Calculated properties

According to r2SCAN, orthorhombic CdPb3S4 (Imm2) has a calculated smallest valence-to-conduction band gap at the same k-point of 1.579 eV.
According to optB88-vdW, tetragonal MnPdSi2Y(100) (I-4m2) (6.0 Å thick film) has a calculated energy gap of 0.00 eV.
At the PBEsol level, a neutral H interstitial in PtAgCu3 (I4mm) (25-atom cell) (remark: doubtful) shows an electronic DOS in a window of about ±0.4 eV centered on the Fermi energy of 0.374 states/eV per atom.
At the HSE06 level, tetragonal Al4CuNiRu2(100) (I4mm) (8.0 Å thick film) shows an electronic DOS in a window of about ±0.2 eV centered on the Fermi energy of 0.347 states/eV per atom.
According to MS1, CaMg5Se6 (P31m) has a volume per atom of 28.0 Å³ per atom.
According to r2SCAN, tetragonal C2HfTa (P4/nmm) has an electronic DOS in a window of about ±0.2 eV centered on the Fermi energy of 0.251 states/eV per atom.
According to BEEF-vdW, trigonal Co2PtTe6(10-10) (P-31m) (11.6 Å thick film) has a vacuum work function of 5.05 eV.
According to HSE06, the (010) surface of SrMgZn2F8 (Cmmm) (3.5 Å film) has an E_vac − E_CBM of 2.59 eV.
According to HSE06, rhombohedral BiCs2I6In (R-3) has an enthalpy of formation of -1.10 eV per atom.
At the PBEsol level, orthorhombic Al2Ga2PSb3 (Pmm2) shows a v_t (polycrystal) of 2.676 km/s and a θ_D from the mean sound velocity of 296.9 K.
In the lab, undoped AlN (zincblende, F-43m) shows a band gap of 5.4 eV (298 K). At the DD-RSH-CAM level, a Co substitutional on Al (Co(Al)) in cubic AlN (F-43m) (3.7% Co substitution) (remark: doubtful) shows a calculated largest eigenvalue gap in the neighborhood of the Fermi level of 4.064 eV.
According to r²SCAN+rVV10, a Sb substitutional on vanadium (Sb(V)) in tetragonal MoO5V (P4/n) (1/4 substitution) has a net magnetic moment of the simulation cell (spin only) of 2 μB and a maximum spin magnetic moment on a single atom of 0.625 μB.